Computed values

Calculations on a neutral N interstitial in Ti4SiN2 (Cmcm) (42-atom cell, from the pure elements) with r2SCAN meta-GGA yield an energy of formation of -0.68 eV. With HSE06 hybrid DFT, we obtain for the point defect V_{Ge}× (next to 2 S, 2 Se and 2 Te) in Ge6SSeTe4 (Pm, monoclinic) (24-atom cell, from the pure elements) (remark: doubtful: it includes the strain energy of another functional's geometry) an energy of formation of 0.23 eV. With r²SCAN-L, we obtain for the point defect In_{i}× in InIr4Se8 (I-4m2, tetragonal) (26-atom cell, from the pure elements) (remark: doubtful: it includes the strain energy of another functional's geometry) an energy of formation of -0.28 eV. With r²SCAN+D3(BJ)-ATM, we obtain for a neutral Tl-on-Na antisite (site 2 of 2) in Na2AgTlF6 (R3) (30-atom cell, from the pure elements) an energy of formation of 2.28 eV.